DFT results

r2SCAN+D3(BJ) predicts that a N-on-O substitution in trigonal CaH2O2 [#164] (on 1 of 12 sublattice sites) has a net spin moment of the cell of 1 μB.
PBE predicts that a (11-20) slab of hexagonal Sc4InGa [#187] (slab thickness = 9.9 Å) has a work function of 3.74 eV.
LDA gives an atomically thin sheet of monoclinic SnGeS2Se2 [#8] (2 monolayers) an ionization energy of 6.01 eV.
PBE+D3(BJ) gives an atomically thin sheet of orthorhombic WMoSe4 [#51] (3 monolayers) a mean electron effective mass of 0.71 m_e.
MACE-MPA-0 (machine-learned potential) predicts that orthorhombic NaLaZr2O6 [#44] has a volume of 13.9 Å³/atom.
LDA gives the (110) surface of MgCuSn [F-43m] (4.4 Å film) a work function of 4.38 eV.
HSE06@PBE predicts that an atomically thin sheet of InGa5Se3Te2S has a calculated band gap of 2.45 eV.
PBEsol predicts that a neutral As vacancy defect (site 1 of 2) in hexagonal TiAs [#194] (32 atoms per supercell) has a density of states within about 0.4 eV of the Fermi level of 0.645 states/eV per atom.
r2SCAN predicts that a neutral interstitial F atom in monoclinic Ge4STe3 [#8] (32-atom supercell, referenced to the pure elements) has a formation energy of -2.41 eV.
PBE predicts that In2AlP2As [P3m1] has a bulk modulus of 62 GPa.
BLYP predicts that a (100) slab of monoclinic Na5Cl3Br2 [#12] (slab thickness = 9.1 Å) has an electron affinity of 1.25 eV.
HSE06 gives trigonal In2GaAs3 [#156] a calculated widest gap near the Fermi level of 0.426 eV and a calculated gap between filled and empty levels of 0.426 eV.
PBEsol gives the (001) surface of GaCl2 [Pnna] (9.5 Å film) an electron affinity of 3.25 eV.
MACE-MPA-0 (machine-learned potential) predicts that a neutral P vacancy defect (site 7 of 8) in monoclinic In2GaAlP4 [#8] (32-atom supercell, referenced to the pure elements) has a formation energy of 1.80 eV.
PBE predicts that a Ta-on-W substitution in hexagonal NbWSe2Te2 [#187] (25% Ta substitution) (remark: doubtful) has a density of states within about 0.4 eV of the Fermi level of 0.546 states/eV per atom.
MS2 gives a sheet of Ge2SeS a calculated band gap of 1.45 eV.